Simulation summary

With dielectric-dependent r2SCAN hybrid on r2SCAN geometries, we obtain for the perfect screw dislocation in indium monophosphide [F$\bar{4}$3m, #216] (Burgers vector 1/2⟨110⟩, line along ⟨110⟩, core structure: glide set, reconstructed with a double period, dipole array with cores 20 Å apart) (remark: not checked against measurements) a total dislocation energy per unit length, core plus elastic of 0.700 eV/Å.